First-principles data

formula; space group; system; measured; method; remark; result
(11-20) rhombohedral BiTe2Tl surface; R-3m, #166; 9.0 Å film; -; PET-OMat-S (machine-learned potential); -; surface energy 0.20 J/m2
monoclinic Mg2O5Zn3; Cm, #8; gallium replacing zinc (Ga(Zn)) (site 2 of 3), 1 in 9; -; GGA-PBE; -; substitution energy -0.02 eV
(001) rutile GeO2 surface; -; 4.3 Å film; -; PBEsol+D3(BJ); -; electron affinity 6.19 eV
rhombohedral BrPZn2; R3m, #160; -; -; BLYP+D3; -; volume 24.1 Å³/atom
BaCdSbF; P4/nmm; (100) surface, 9.1 Å film; -; HSE06@PBE; -; calculated band gap 1.29 eV
rhombohedral AlGaIn2O6; R3, #146; -; -; RPBE+D3; -; mean electron mass 0.22 m_e
(010) monoclinic Ag2InSn surface; P21/m, #11; 9.8 Å film; -; r²SCAN; -; work function 4.21 eV
trigonal AsBrCd2; P3m1, #156; -; -; GGA-PBEsol; -; volume 30.3 Å³/atom
B2 CuPd; Pm-3m, #221; -; -; GGA-PBEsol; -; mean Fermi velocity 3.764 10⁵ m/s
Au5CuSn6; P-3m1; neutral Sn vacancy (site 1 of 3), 36-atom cell; -; RPBE; -; density of states within about 0.4 eV of the Fermi level 0.352 states/eV per atom
rhombohedral C2Ge3Si3Sn2; R3m, #160; -; -; vdW-DF-C09; doubtful: it includes the strain energy of another functional's geometry; energy of formation 0.50 eV/atom
(10-10) hexagonal C2HfSi surface; P63mc, #186; 14.6 Å film; -; GGA-PBE; -; surface energy 1.37 J/m2
cubic Ca3Cl3P; Pm-3m, #221; selenium replacing phosphorus (Se(P)), 1 in 4; -; GGA-PBEsol; -; "lattice constant a 5.624 Å; mean distance from the doped site to its 6 nearest neighbours 2.890 Å; change in volume per atom -0.079 %"
cubic Ba2O6TiZr; Fm-3m, #225; neutral titanium on the zirconium site (Ti(Zr)), 40-atom cell; -; GGA-PBEsol; -; "mean outward shift of the defect site's first shell of neighbours -0.075 Å; largest shift of a host atom 0.155 Å"
(100) orthorhombic BIn2Sb3 surface; Imm2, #44; 4.2 Å film; -; r²SCAN; doubtful: it includes the strain energy of another functional's geometry; surface energy 0.35 J/m2
Si; -; -; band gap = 1.17 eV (0 K); GW (G0W0 from PBE); -; calculated band gap 1.04 eV